{"formula": "a-HfO2 functionalized with OH at 6.7 groups/nm²", "case": "C atom (bonded to 2 O and C) of intact adsorbed tBuCOOH, coverage 0.84 per nm²", "xc": "r²SCAN ΔSCF on r²SCAN+rVV10 geometries", "remark": "not checked against measurements; one small patch, and a learned potential made the glass; at best metastable, as a reacted form is lower; less sure, as electrons probably drifted into a level that the hole pulls down", "core-level C 1s binding-energy shift (relative to C bonded to 2 O and C in gaseous tBuCOOH) [eV]": -1.08, "final-state (screening) part of the C 1s shift (relative to C bonded to 2 O and C in gaseous tBuCOOH) [eV]": -1.73}
{"formula": "clean (-111)-oriented monoclinic ZrO2 surface", "case": "C atom (in C3H9Si; bonded to 3 H and Si; one of 3 alike) of reacted SiMe3Cl (split into C3H9Si (on O) and Cl (on Zr)), coverage 0.75 per nm²", "xc": "HSE06 ΔSCF on r²SCAN+rVV10 geometries", "remark": "not checked against measurements; other products may be lower", "C 1s binding energy minus that of C bonded to 3 H and one Si in Si(CH3)3Cl gas [eV]": -0.74}
{"formula": "clean (10-10)-oriented AlN surface", "case": "C atom (bonded to 3 H and N; one of 2 alike) of intact adsorbed SiMe3(NMe2), coverage 1.08 per nm²", "xc": "PBEsol ΔSCF on r²SCAN+rVV10 geometries", "remark": "not checked against measurements; at best metastable, as a reacted form is lower", "C 1s core-level shift (CLS) from the C site with 3 H and one N as nearest neighbors in an isolated DMATMS molecule [eV]": -0.30}
{"formula": "a-Al2O3 functionalized with OH at 7.2 groups/nm²", "case": "C atom (bonded to 2 H, C and Al; C-C 1.54 Å, C-Al 1.99 Å; one of 2 alike) of intact adsorbed AlEt3, coverage 0.90 per nm²", "xc": "PBEsol ΔSCF on r²SCAN+rVV10 geometries", "remark": "not checked against measurements; one small patch, and a learned potential made the glass; the surface is metastable, as it has a lower form", "C 1s chemical shift referenced to C attached to 2 H, C and Al in triethylaluminum (TEA) vapor [eV]": -1.54}
{"formula": "clean Rh(111)", "case": "C atom (in C2H5; bonded to 2 H and C, and to 2 Rh of the surface; one of 2 alike) of reacted GaEt3 (split into C2H5Ga (on Rh) and 2 × C2H5 (on Rh)), coverage 1.01 per nm²", "xc": "RPBE ΔSCF on r²SCAN+rVV10 geometries", "remark": "not checked against measurements; other products may be lower", "core-level C 1s binding-energy shift (relative to C bonded to 2 H, C and Ga in gaseous GaEt3, after adding the adsorbate-free surface's work function) [eV]": -0.54}
{"formula": "Ir(111) surface with a 1/4 ML (2×2) oxygen overlayer in fcc hollow sites", "case": "C atom (in C6H5CoO; bonded to H, 2 C and Co; one of 5 alike) of reacted CoCp(CO)2 (split into C6H5CoO (on Ir) and CO (on Ir)), coverage 0.98 per nm²", "xc": "PBEsol ΔSCF on r²SCAN+rVV10 geometries", "remark": "not checked against measurements; other products may be lower", "core-level C 1s binding-energy shift (relative to C bonded to H, 2 C and Co in gaseous CoCp(CO)2, after adding the adsorbate-free surface's work function) [eV]": -1.06}
{"formula": "bare Si(100), with buckled dimers (p(2×2))", "case": "C atom (bonded to H, N and C; one of 2 alike) of intact adsorbed pyridine, coverage 0.85 per nm²", "xc": "r²SCAN ΔSCF on r²SCAN+rVV10 geometries", "remark": "not checked against measurements; less sure, as electrons probably drifted into a level that the hole pulls down", "core-level C 1s binding-energy shift (relative to C bonded to H, N and C in gaseous pyridine) [eV]": -0.45, "final-state (screening) part of the C 1s shift (relative to C bonded to H, N and C in gaseous pyridine) [eV]": -2.69}
{"formula": "clean Ru(0001)", "case": "C atom (in C8H10O2Ru; bonded to 3 C and Ru; one of 2 alike) of the adsorbed product of the step Ru(dmbd)(CO)3 → Ru(dmbd)(CO)2* + CO* (dmbd = 2,3-dimethylbutadiene), coverage 0.99 per nm²", "xc": "RPBE ΔSCF on r²SCAN+rVV10 geometries", "remark": "not checked against measurements; the product may have lower forms; a charge-transfer final state, so the main line may lie higher", "core-level C 1s binding-energy shift (relative to C bonded to 3 C and Ru in gaseous Ru(dmbd)(CO)3, after adding the adsorbate-free surface's work function) [eV]": -1.43}
{"formula": "bare W(110)", "case": "C atom (bonded to H and 2 C, and to 2 W of the surface) of intact adsorbed hexafluoroacetylacetone (enol), coverage 0.88 per nm²", "xc": "r²SCAN ΔSCF on r²SCAN+rVV10 geometries", "remark": "not checked against measurements", "core-level C 1s binding-energy shift (relative to C bonded to H and 2 C in gaseous Hhfac, after adding the adsorbate-free surface's work function) [eV]": -2.38, "initial-state part of the C 1s shift (relative to C bonded to H and 2 C in gaseous Hhfac, after adding the adsorbate-free surface's work function) [eV]": 0.72, "final-state (screening) part of the C 1s shift (relative to C bonded to H and 2 C in gaseous Hhfac, after adding the adsorbate-free surface's work function) [eV]": -3.10}
{"formula": "alpha-quartz SiO2", "sg": "P3221", "case": "C on Si's site next to Ge on Si's site, charge 0, atom: C with 4 O at 1.39 to 1.41 Å, part of the defect", "xc": "PBEsol ΔSCF on r²SCAN geometries", "remark": "such values missed their lab check", "C 1s core-level binding energy shift relative to substitutional C on the Si site in charge state 0 [eV]": -0.17}
{"formula": "nitrided SiO2 on the polar faces of 4H-SiC", "case": "added C atom (bonded to 4 C at 1.63 to 1.69 Å; 5.8 Å into the 4H-SiC from the interface at the Si face (0001) of 4H-SiC) at C on Si's site (charge 0; 5.8 Å into the 4H-SiC from the interface at the Si face (0001) of 4H-SiC) in a stack", "xc": "PBEsol ΔSCF on HSE06 geometries", "remark": "atoms' shifts narrowly missed their lab check; one small model of the interface", "E_B(C 1s) − ⟨E_B⟩(C 1s inside defect-free 4H-SiC) [eV]": 3.14, "initial-state (IS) core-level shift ΔE_IS of C 1s, with the mean binding energy inside defect-free 4H-SiC taken as zero [eV]": 3.21, "final-state contribution to the C 1s core-level shift relative to the mean line inside defect-free 4H-SiC [eV]": -0.07}
{"formula": "bare, unpassivated amorphous InGaZnO4", "case": "C atom (bonded to H, 2 C and Ru; one of 10 alike) of intact adsorbed RuCp2, coverage 0.86 per nm²", "xc": "r²SCAN ΔSCF on r²SCAN+rVV10 geometries", "remark": "not checked against measurements; one small patch, and a learned potential made the glass; a bond of the surface opens", "core-level C 1s binding-energy shift (relative to C bonded to H, 2 C and Ru in gaseous RuCp2) [eV]": 1.20, "initial-state part of the C 1s shift (relative to C bonded to H, 2 C and Ru in gaseous RuCp2) [eV]": 2.28, "final-state (screening) part of the C 1s shift (relative to C bonded to H, 2 C and Ru in gaseous RuCp2) [eV]": -1.08}